Simulation summary

[MS0] As2 O2 Se1 (space group I4/mmm): volume = 14.2 Å³ per atom